[hybrid DFT (HSE06)] Rh2NiPtAl4 (Amm2), at 10 GPa: volume per atom = 12.6 Å³ per atom
[DFT (PBEsol)] monoclinic SnGe4C (Cm, No. 8): volume per atom = 20.2 Å³ per atom
[SevenNet-0 (machine-learned potential)] monoclinic Ag2CuAu9 (C2/m, No. 12): volume per atom = 17.6 Å³ per atom
[GFN1-xTB (tight binding)] trigonal Sn3Ge2Si7 (P3m1, No. 156), (11-20)-plane biaxial strain: -2%: volume per atom = 24.2 Å³ per atom